Computed values

According to r2SCAN meta-GGA, monoclinic CoAu₅Zn₆ [C2/m] has an electric field gradient V_zz at Co of 1.16 ×10²¹ V/m², a quadrupole asymmetry parameter for cobalt of 0.17, an unsigned quadrupole coupling constant (QCC) of Co of 11.8 MHz and a maximum cobalt nuclear quadrupole resonance (NQR) frequency of 2.52 MHz. At the r2SCAN+rVV10 level, orthorhombic TiGeTe₄ [Cmc2₁] shows an electric field gradient V_zz at Ti of -2.87 ×10²¹ V/m², a quadrupole asymmetry parameter for titanium of 0.26, an unsigned quadrupole coupling constant (QCC) of Ti of 17.2 MHz, a maximum titanium nuclear quadrupole resonance (NQR) frequency of 3.65 MHz, an electric field gradient V_zz at Ge of -11.0 ×10²¹ V/m² and a quadrupole asymmetry parameter for germanium of 0.36. At the r2SCAN meta-GGA level, cubic NdPt₄In [F-43m] shows an electric field gradient V_zz at Nd of 0.00 ×10²¹ V/m² and an electric field gradient V_zz at In of 0.00 ×10²¹ V/m². According to r2SCAN meta-GGA, rhombohedral lanthanum zinc titanate [R-3] has an electric field gradient V_zz at La of 11.9 ×10²¹ V/m², a quadrupole asymmetry parameter for lanthanum of 0.00, an unsigned quadrupole coupling constant (QCC) of La of 59.5 MHz, a maximum lanthanum nuclear quadrupole resonance (NQR) frequency of 12.7 MHz, an electric field gradient V_zz at Zn of 1.27 ×10²¹ V/m² and a quadrupole asymmetry parameter for zinc of 0.00.